First-principles data

r2SCAN+rVV10 gives the (10-11) surface of Y8Si3AsTe4 (R-3m) (ending in 2 Y over Si2Te2 and, on the other side, ending in 2 Y over SiAsTe2) an avg. surface energy γ_s of 1.49 J m-2 and a mean direction-averaged surface stress (tensile positive) of -0.3 N/m.